DFT results

[PET-OMAD-S (machine-learned potential)] cubic Cu3AsS4 in #215, gold at the arsenic position, substitution level 1/4: substitution energy = 0.86 eV